First-principles data

crystal	symmetry	system	theory	remark	result
monoclinic ZnGaInO4	P2/m	complex of Sn on the Ga site and the O self-interstitial (Sn(Ga)–O(i)), Ga and Zn ordered in rows, charge 0, spin 1/2, about C1 symmetry, nucleus: Zn with 5 O at 1.94 to 2.14 Å, 2.14 Å from the atom with the most spin, mean of 2 alike	HSE06	this charge is never the stable one	Voronoi spin population of the atom -0.005 electrons; s-projected spin magnetization within the atom's PAW sphere -0.006 electrons; p-orbital spin population in the atom's PAW sphere -0.006 electrons; d contribution to the site's PAW-sphere spin magnetisation 0.007 electrons
diamond cubic Si	Fd-3m	complex of a substitutional Au dopant and a substitutional N dopant (AuSi–NSi), charge -1, spin 1/2, about Cs symmetry, nucleus: Au with 3 Si at 2.36 to 2.38 Å, part of the defect and with the most spin	DD-PBE0 on HSE06 geometries	-	Voronoi spin population of the atom 0.194 electrons